Hf4C2AsTe in P-6m2 | SevenNet-l3i5 (machine-learned potential) | lowest optical phonon at the zone centre (negative if imaginary): 47.89 cm⁻¹
Pt2Pd5 in C2/m | PET-OMAD-S (machine-learned potential) | lowest optical phonon at the zone centre (negative if imaginary): 90.68 cm⁻¹
Nb6Cu7 in R-3m | DFT-PBEsol | lowest optical phonon at the zone centre (negative if imaginary): 91.30 cm⁻¹
K2HgCl4 in C2/m | MACE-MPA-0+D3(BJ) (machine-learned potential) | lowest optical phonon at the zone centre (negative if imaginary): 27.46 cm⁻¹
Mg3BN3 in P63/m | PET-OMat-S (machine-learned potential) | lowest optical phonon at the zone centre (negative if imaginary): 215.3 cm⁻¹
Y4ScSb5 in I4/m | DFT-PBEsol | lowest optical phonon at the zone centre (negative if imaginary): 65.29 cm⁻¹
CoPdNi5 in R3m | EAM (force field) | lowest optical phonon at the zone centre (negative if imaginary): 53.23 cm⁻¹
Co2PtNi2 in I4/mmm | PET-OMat-S (machine-learned potential) | lowest optical phonon at the zone centre (negative if imaginary): 93.27 cm⁻¹
Sc2S2Te in Immm | DFT-PBEsol | lowest optical phonon at the zone centre (negative if imaginary): 48.92 cm⁻¹
Mg2In3 in R-3m | PET-MAD-S 1.6 (machine-learned potential) | lowest optical phonon at the zone centre (negative if imaginary): 33.11 cm⁻¹
Ca3RhCu in Pmmn | PET-OMat-S (machine-learned potential) | lowest optical phonon at the zone centre (negative if imaginary): 49.61 cm⁻¹
FeCoPt2 in Cm | EAM (force field) | lowest optical phonon at the zone centre (negative if imaginary): 80.22 cm⁻¹
Ti2Al3 in I4/mmm | PET-OMAD-S (machine-learned potential) | lowest optical phonon at the zone centre (negative if imaginary): 99.80 cm⁻¹
Ta4Pd in Fmmm | EAM (force field) (remark: doubtful: it relaxed to a cell whose proportions differ from the given one's by over 8%) | lowest optical phonon at the zone centre (negative if imaginary): 35.54 cm⁻¹
Zr2NbRh in P4/mmm | DFT-PBEsol | lowest optical phonon at the zone centre (negative if imaginary): 117.8 cm⁻¹
Ti5RhCo4 in P4/mmm | DFT-PBEsol | lowest optical phonon at the zone centre (negative if imaginary): 57.82 cm⁻¹